According to r²SCAN+rVV10, tetragonal BaSrS₂ (#123) has a pressure derivative of the band gap of -40.1 meV/GPa, a calculated band gap volume deformation potential of 2.00 eV, a calculated volume deformation potential of the minimum direct band gap of 2.00 eV and a bulk modulus of 49.9 GPa.
At the r²SCAN level, WMoCr (Amm2) shows a Fermi-level density of states of 0.44 per eV per atom.
At the r²SCAN+SOC level, CsK2LaBr6 (R3) shows a VB spin splitting of 45 meV, a spin-splitting parameter α of the valence band of 0.23 eV Å and a SOC-induced conduction-band spin splitting of 4 meV.
At the r²SCAN level, CrMnP2 (Pmn21) shows a bulk modulus B0 of 72 GPa.